At the DFT-PBEsol level, hafnon (HfO$_{4}$Si) (+1% equibiaxial strain in (110)) shows a lowest zone-center optical phonon frequency (negative if imaginary) of 140.8 cm-1.
According to DFT-r2SCAN, Al$_{3}$Cu$_{2}$ in #164 (+1% axial strain in the [11-20] direction) has an average strain perpendicular to the loading direction of -0.248 %.
At the DFT-PBEsol level, Ca$_{2}$NO$_{3}$Ta in #63 (remark: without LO-TO splitting) shows a top zone-centre optical mode of 1012 cm-1.
According to DFT-r2SCAN, Fe2InB2 in Cmmm (remark: not the ground state) has a DOS within ~0.2 eV of E$_{F}$ of 0.268 states/eV per atom, a spin polarisation in the vicinity of the Fermi level of -4.40 % and a largest local magnetic moment (spin contribution) of 1.589 Bohr magnetons.
According to DFT-r2SCAN, B$_{4}$TiY in #191 (lattice fixed to that of YZrB$_{4}$) has an ab-plane electron-phonon resistivity at 300 K of 10.20 uOhm cm, a c-axis electron-phonon resistivity at 300 K of 14.43 uOhm cm, a total EPC strength λ of 0.303 and a mean free path l$_{e}$ of conduction electrons at 300 K of 11.73 nm.
According to DFT-HSE06, Mg$_{6}$O$_{3}$SSe$_{2}$ in #1 (at 3 GPa) has a calculated lowest direct bandgap of 3.922 eV.
At the SCAN+rVV10 level, LiInSb in P-3m1 shows an atomic volume of 27 Å³/atom.
At the vdW-DF-C09 level, thortveitite-type O$_{7}$Sc$_{2}$Si$_{2}$ (remark: doubtful: it includes the strain energy of another functional's geometry) shows a formation energy of -3.3 eV per atom.